Computed values

zinc monoxide (ZnO), O self-interstitial (O_{i}), charge +1, spin 1/2, about C1 symmetry, nucleus: Zn with 4 O at 1.91 to 2.07 Å, 2.07 Å from the atom with the most spin
functional: hybrid DFT (HSE06)
quadrupole coupling constant of ⁶⁷Zn: 41.0 MHz
quadrupolar asymmetry parameter ηQ: 0.15
site spin magnetisation (Voronoi-cell integration): 0.011 electrons
integrated s spin density inside the atomic PAW sphere: -0.002 electrons
integrated p spin density inside the atomic PAW sphere: 0.003 electrons
d-orbital spin population in the atom's PAW sphere: 0.010 electrons

InGaZnO4 in P2/m, P on O's site, Ga and Zn ordered in rows, charge +2, spin 1/2, on the O site with 2 Ga and 2 Zn at a mean 2.03 Å, about C1 symmetry, nucleus: Zn with 3 O at 1.83 to 1.99 Å and 1 P at 2.30 Å, 2.3 Å from the atom with the most spin
functional: hybrid DFT (HSE06)
remark: this charge is never the stable one
quadrupole coupling constant of ⁶⁷Zn: -45.8 MHz
quadrupolar asymmetry parameter ηQ: 0.82
site spin magnetisation (Voronoi-cell integration): 0.116 electrons
integrated s spin density inside the atomic PAW sphere: 0.007 electrons
integrated p spin density inside the atomic PAW sphere: 0.042 electrons
d-orbital spin population in the atom's PAW sphere: 0.037 electrons